Calculated properties

AlAg2BO4 (#2) / r2SCAN / net magnetic moment μ 0.0 μB/atom
RhGe4 (#152) / r²SCAN+DMFT at 600 K with a fixed double counting / relative DMFT spectral weight of the magnetic ions at the poorer gap edge (taken as 0 for no gap or a gap set by a wide band) 0.00 %
ZrVZn (Pmma) / r2SCAN / calculated Eg 0.0 eV
Cu2Ti4Ba (#123) / r2SCAN / ΔHf -0.1 eV per atom